Computed values

We ran r²SCAN on the (010) surface of Pd4Au3 [Immm] (5.9 Å film) and found that its E$_{vac}$ − E$_F$ is 5.16 eV.
When MgYZn$_4$ [P6/mmm] is calculated with vdW-DF, the D(E) averaged from about 0.4 eV below to about 0.4 eV above E$_F$ is 0.478 states/eV per atom.
We ran MACE-MPA-0 (machine-learned potential) on a neutral vacant Ga site (site 1 of 2) in ordered LaGa$_{0.8}$Al$_{0.2}$ [P4/mmm] (40-atom cell, from the pure elements) and found that its defect formation energy is 1.31 eV.
When a (11$\bar{2}$0) slab of CaSnO$_3$ (calcium stannate) [R$\bar{3}$] (11.0 Å film) is calculated with optB86b-vdW (remark: doubtful: it includes the strain energy of another functional's geometry), the surface energy γ is 1.34 J/m2.
When an Au substitutional on Mg in MgCN$_2$ (magnesium cyanamide) [P6$_3$/mmc] (1 in 18) is calculated with optB86b-vdW, the theoretical maximum gap around the Fermi energy is 1.948 eV and the theoretical occupied-unoccupied gap is 0.214 eV.
When a (10$\bar{1}$0) slab of Y$_3$AuZn$_2$ [P$\bar{3}$m1] (13.0 Å film) is calculated with r²SCAN, the theoretical electronic band gap is 0.00 eV.
When a (10$\bar{1}$0) slab of La$_2$Cu$_6$P$_3$ [P$\bar{6}$2m] (6.2 Å film) is calculated with PBEsol, the D(E) averaged from about 0.2 eV below to about 0.2 eV above E$_F$ is 0.362 states/eV per atom.
We ran r²SCAN on Bi substituting for Y (next to 5 P and 1 Se) in Y4P3Se [I4/mmm] (1 in 16) and found that its cell parameter a is 5.707 Å, its lattice parameter c is 11.44 Å, its avg. dopant–NN distance (6 neighbors) is 2.892 Å and its ΔV$_{atom}$/V$_{atom}$ is 0.769 %.
When a neutral Al antisite on the Ag site (next to 4 Ag and 6 Al) in YAg$_5$Al$_7$ [C2] (26-atom cell) is calculated with r²SCAN, the D(E) averaged from about 0.4 eV below to about 0.4 eV above E$_F$ is 0.255 states/eV per atom.
When a (100)-oriented film of MgLa$_2$Ga$_2$ (about 8 Å thick (on the ordered crystal's own axes)) is calculated with vdW-DF-cx, the E$_{vac}$ − E$_F$ is 3.07 eV.
We ran PET-MAD-S 1.6 (machine-learned potential) on ordered CuAlS$_{1.5}$Te$_{0.5}$ [C2] and found that its volume is 20.3 Å3/atom.
We ran r2SCAN+SOC on Bi substituting for Zr (site 1 of 2) in Zr4SnS8 [R-3m] (1 in 8) and found that its substitution energy E$_{sub}$ is 4.34 eV.
We ran HSE06 on a (101) slab of Nb$_4$Mo [I4/m] (8.8 Å film) and found that its E$_{vac}$ − E$_F$ is 3.56 eV.
When ordered MgAl$_{1.5}$Ga$_{0.5}$O$_4$ [Cm] is calculated with r²SCAN, the mean clamped-ion dielectric constant is 3.090 and the n$_∞$ (orientational average) is 1.758.
We ran rVV10 on Mo$_3$Se$_4$Te$_2$ [Cm] (remark: doubtful) and found that its CBM effective mass is 0.65 m₀.
We ran r²SCAN on Pt$_4$Ni [I4/m] and found that its D(E) averaged from about 0.2 eV below to about 0.2 eV above E$_F$ is 1.203 states/eV per atom, its spin polarisation of the electronic states near the Fermi level is -41.43 % and its highest spin magnetic moment among all atomic sites is 1.031 μB.
When a (110) slab of AgIn$_4$ [I4/mmm] (9.3 Å film) is calculated with SCAN+rVV10 (remark: doubtful), the D(E) averaged from about 0.2 eV below to about 0.2 eV above E$_F$ is 0.430 states/eV per atom.
When a C substitutional on O in nickel orthosilicate spinel (3.12% C) is calculated with HSE06 (remark: doubtful), the theoretical maximum gap around the Fermi energy is 2.694 eV, the theoretical occupied-unoccupied gap is 2.694 eV, the cell spin magnetic moment is 30 μB and the highest spin magnetic moment among all atomic sites is 1.716 μB.
When Ga$_3$AlNAs$_3$ [Pmm2] is calculated with r²SCAN, the cell parameter a is 3.778 Å, the b is 3.840 Å and the lattice parameter c is 10.54 Å.
When ordered PbSn$_2$ZnSe$_{0.5}$S$_{3.5}$ [P1] is calculated with r²SCAN, the CBM effective mass is 0.29 m₀.
We ran optB88-vdW on a (110) slab of Y$_8$C$_4$Bi [C2/m] (6.9 Å film) and found that its D(E) averaged from about 0.2 eV below to about 0.2 eV above E$_F$ is 0.688 states/eV per atom.
We ran HSEsol on a neutral Sb antisite on the As site (site 3 of 3) in Ga$_3$As$_2$Sb [P$\bar{4}$m2] (24-atom cell) and found that its theoretical maximum gap around the Fermi energy is 0.719 eV and its theoretical occupied-unoccupied gap is 0.719 eV.
When ordered W$_{0.5}$Mo$_{0.5}$Ru$_2$Ir [Amm2] is calculated with r2SCAN+rVV10+SOC, the D(E) averaged from about 0.4 eV below to about 0.4 eV above E$_F$ is 0.674 states/eV per atom.
We ran r2SCAN+rVV10 on an isolated sheet of In$_2$SiS$_3$ [P$\bar{1}$] (3 layers) and found that its hole effective mass m$_h$* harmonically averaged over directions is 2.137 m₀.
When an Ag substitutional on Ta in Ta$_2$GaC MAX phase (1 in 16) is calculated with rev-vdW-DF2, the D(E) averaged from about 0.4 eV below to about 0.4 eV above E$_F$ is 0.358 states/eV per atom.
We ran PBEsol on a Bi substitutional on Se (site 1 of 2) in a sheet of Sb$_2$Se$_3$ (antimony selenide) (1 in 18) and found that its theoretical maximum gap around the Fermi energy is 0.376 eV and its theoretical occupied-unoccupied gap is 0.000 eV.
When RuNi$_4$ [Immm] is calculated with PET-OMat-S (machine-learned potential), the formation enthalpy is 0.07 eV/atom.
We ran r²SCAN on Mg$_5$Rh$_4$Pt [P4/mmm] and found that its cell parameter a is 3.095 Å and its lattice parameter c is 15.51 Å.
We ran r²SCAN on a neutral P antisite on the Li site in LiFePO$_4$ (lithium iron phosphate) [Cmcm] (28-atom cell) and found that its cell spin magnetic moment is 16 μB and its highest spin magnetic moment among all atomic sites is 3.588 μB.
When Zn$_3$MoN$_4$ [Pmn2$_1$] is calculated with PBEsol+DMFT, the largest long-lived d-shell local moment in the paramagnetic state is 0.049 μB and the instantaneous d-shell moment (maximum over sites) is 1.651 μB.
We ran PET-OMat-S (machine-learned potential) on FeCo3 [I4/mmm] and found that its C44 is 117.6 GPa, its ν (Hill average) is 0.316, its isotropic aggregate V$_P$ is 5.723 km/s, its v$_t$ (polycrystal) is 2.969 km/s and its θ$_D$ from elastic constants is 443.8 K.
We ran r²SCAN on a (10$\bar{1}$0) slab of ordered Hg$_{0.5}$Zn$_{0.5}$O [R$\bar{3}$m] (3.7 Å film) and found that its E$_{vac}$ − E$_F$ is 5.23 eV.